DFT results

r²SCAN+rVV10 run on β-ZrF4(100) with one added ZrF4 unit, reaction Zr* + NMe3(g) → Zr(NMe3)* at the added Zr atom (originally bonded to 6 F), 1.54 nm² cell (remark: not checked against measurements) finished: ligand-uptake reaction energy = -1.58 eV
r²SCAN+rVV10 run on Mg3CdTe4 in P-43m, Ba on Cd's site, an ordered alloy (remark: this charge state isn't settled) finished: closest barium–tellurium distance, charge state +1 = 3.27 Å, displacement of Ba from the lattice site in charge state +1 = 0.48 Å